Computed values

1. •N≡Ga3 center near the SiO$_{2}$ interface with polar GaN surfaces, 0.8 Å into the GaN from interface 2, the N face, (000-1), of GaN against SiO2, total charge 0, reaction: N-H + H′2 → N-H′ + HH′: HISS (remark: one path at one site in one model; not checked against measurements) forward barrier 2.46 eV, reverse barrier 2.46 eV, reaction energy (final less initial state) 0.00 eV
2. regular Si-Si bond near the SiO2/Si(001) interface (model 3), 1.6 Å into the Si from interface 1, total charge 0, reaction: Si-Si + NH3 → Si-NH2 + H-Si: r²SCAN (remark: one path at one site in one model; more than one step, with one saddle converged; not checked against measurements) forward barrier 2.77 eV, reverse barrier 1.69 eV
3. O vacancy in the near-interface region of SiO2 on polar-face Al0.25Ga0.75N, 5.9 Å into the amorphous SiO2 from interface 1, the metal face, (0001), of Al0.25Ga0.75N against SiO2, total charge 0, reaction: among the atoms of Si-Si + a free H atom, a step that forms Si-H: RPBE (remark: one path at one site in one model; a more direct path may be much lower; the start was held apart, and is no minimum; a doubtful saddle; no saddle lies above both ends; not checked against measurements) forward barrier 0.00 eV
4. V_O near the amorphous-Al2O3/ZnO(11-20) interface, 3.8 Å into the ZnO from interface 1, total charge 0, reaction: the O vacancy + H2 → 2 H on its cations: HISS (remark: one path at one site in one model; not checked against measurements) forward barrier 0.38 eV, reverse barrier 1.91 eV, reaction energy (final less initial state) -1.53 eV
5. HfSiO4/Si(001) interface with a nearby oxygen vacancy, 7.1 Å into the amorphous HfSiO4 from interface 1, the upper (001) face of Si against HfSiO4, total charge +1, reaction: H in the O vacancy → the vacancy + H on a nearby anion: HSE06 (remark: one path at one site in one model; not checked against measurements) forward barrier 2.63 eV
6. arsenic dangling bond with two Ga and one In back-bond neighbors near the interface between Al2O3 and In0.5Ga0.5As(110), 1.1 Å into the In0.5Ga0.5As from interface 2, the lower (110) face of In0.5Ga0.5As against Al2O3, total charge 0, reaction: As-H → bare As + H in a nearby bond: HISS (remark: one path at one site in one model; the bonds that change differ from those named; not checked against measurements) forward barrier 1.04 eV
7. regular O atom near the interface of nitrided SiO2 on the polar faces of 4H-SiC, 0.6 Å into the amorphous SiO2 from interface 2, the C face, (000-1), of 4H-SiC against nitrided SiO2, total charge +1, reaction: H in a bond of the channel → H on the interface's O: r²SCAN (remark: one path at one site in one model; not checked against measurements) forward barrier 1.32 eV, reverse barrier 2.24 eV, reaction energy (final less initial state) -0.92 eV
8. normal Si–N bond near the interface of Si3N4 with the polar faces of Al0.25Ga0.75N, 1.1 Å into the amorphous Si3N4 from interface 2, the N face, (000-1), of Al0.25Ga0.75N against Si3N4, total charge 0, reaction: Si-N + H2O → Si-OH + H-N: r²SCAN+rVV10 (remark: one path at one site in one model; the bonds that change differ from those named; an end point may not be fully relaxed; may include a change elsewhere in the stack; more than one step, with one saddle converged; not checked against measurements) forward barrier 1.93 eV
9. V_O near the a-Al2O3/a-SiO2 interface, 6.1 Å into the amorphous SiO2 from interface 1, total charge 0, reaction: among the atoms of Si-Si + H2O, a step that breaks O-H and forms Si-H: HISS (remark: one path at one site in one model; a more direct path may be much lower; may include a change elsewhere in the stack; the start is hardly a minimum; the top is that of the reactants' approach, before the bond breaks; the bond breaks after this top; not checked against measurements) forward barrier 0.01 eV
10. normal Si-Si bond close to the SiO2/Si0.5Ge0.5(001) interface, with the Si0.5Ge0.5 relaxed, 0.7 Å into the Si0.5Ge0.5 from interface 2, total charge 0, reaction: Si-Si + H2O → Si-OH + H-Si: RPBE (remark: one path at one site in one model; not checked against measurements) forward barrier 1.62 eV, reverse barrier 1.34 eV, reaction energy (final less initial state) 0.28 eV
11. a Ge dangling bond (backed by three Ge) near the interface of Al2O3 on Ge(001), 0.6 Å into the Ge from interface 2, the lower (001) face of Ge against Al2O3, total charge 0, reaction: among the atoms of Ge• + HCl, a step that breaks O-Al, Al-Cl, O-H and Al-Cl and forms Ge-Cl, Ge-H and Al-O: HSE06 (remark: one path at one site in one model; a more direct path may be much lower; not checked against measurements) forward barrier 2.86 eV, reverse barrier 0.76 eV
12. dangling-bond center P2O≡In• near the interface between Al2O3 and an In-terminated InP(001) substrate, 0.5 Å into the InP from interface 1, the upper cation-terminated (001) face of InP against Al2O3, total charge 0, reaction: In-H → bare In + H on a nearby anion: r²SCAN (remark: one path at one site in one model; not checked against measurements) forward barrier 0.95 eV, reverse barrier 0.38 eV, reaction energy (final less initial state) 0.57 eV
13. regular arsenic-arsenic bond near the interface of Al2O3 with the arsenic-terminated (001) face of GaAs, 1.0 Å into the GaAs from interface 1, the upper As-terminated (001) face of GaAs against Al2O3, total charge 0, reaction: among the atoms of As-As + HF, a step that breaks As-H and forms As-H: HISS (remark: one path at one site in one model; a more direct path may be much lower; not checked against measurements) forward barrier 1.89 eV, reverse barrier 1.29 eV
14. O vacancy near the o-Hf0.5Zr0.5O2(100)/a-Al2O3 interface, 0.8 Å into the orthorhombic Hf0.5Zr0.5O2 from interface 1, total charge 0, reaction: the O vacancy + H2 → 2 H on its cations: HSE06 (remark: one path at one site in one model; the bonds that change differ from those named; the start was held apart, and is no minimum; a carrier stays in the bands, so the reacting atoms have another charge; not checked against measurements) forward barrier 0.44 eV, reaction energy (final less initial state) -0.22 eV
15. vacant O site near the boundary between non-crystalline HfO2 and non-crystalline SiO2 (model 2), 0.6 Å into the amorphous SiO2 from interface 1, total charge 0, reaction: the O vacancy + H2 → 2 H on its cations: RPBE (remark: one path at one site in one model; the bonds that change differ from those named; not checked against measurements) forward barrier 2.06 eV, reverse barrier 2.30 eV, reaction energy (final less initial state) -0.24 eV
16. near-interface Si dangling bond with three Si back-bonds at HfO2/Si(001), 0.7 Å into the Si from interface 2, the lower (001) face of Si against HfO2, total charge 0, reaction: Si-H + H′2 → Si-H′ + HH′: HISS (remark: one path at one site in one model; the same calculation in HSE06 missed its lab check) forward barrier 1.81 eV, reverse barrier 1.48 eV, reaction energy (final less initial state) 0.33 eV